Computed values

Calculations on P on In's site near the interface of pseudomorphic In0.5Ga0.5As on InP(001) (6.8 Å into the InP from interface 1, at a site bonded to 4 P) with HSE (remark: one site in one model; this method missed its lab check; includes rebonding) yield a vertical charge transition level above the In$_{0.5}$Ga$_{0.5}$As VBM (charge +2 → +1) of 0.75 eV, an E$_{relax}$ after vertical transition (+2 → +1) of 0.28 eV, a vertical charge transition level above the In$_{0.5}$Ga$_{0.5}$As VBM (charge +1 → +2) of -0.02 eV, an E$_{relax}$ after vertical transition (+1 → +2) of 0.49 eV and a mass-weighted structural difference between the equilibrium geometries in charge states +2 and +1 of 4.1 amu^½ Å.